Simulation summary

1. cubic RuYZn4 in #216: HISS+SOC calculated band gap 0.00 eV
2. monoclinic Cu11Rh in #12: DFT-PBEsol calculated band gap 0.00 eV